B3LYP-D4/C-PCM with 12 explicit outer waters predicts that aqueous [Ca(C5H7O2)(H2O)5]⁺ (pentagonal bipyramidal, singlet, ligand bound by 2 carbonyl O; ligand, in any protonation state: acetylacetonate) has a mean bond length from Ca to the ligand's carbonyl O of 2.377 Å, a mean bond length from Ca to water of 2.466 Å, a number of hydrogen bonds donated to the outer waters of 10 and a number of hydrogen bonds accepted from the outer waters of 5.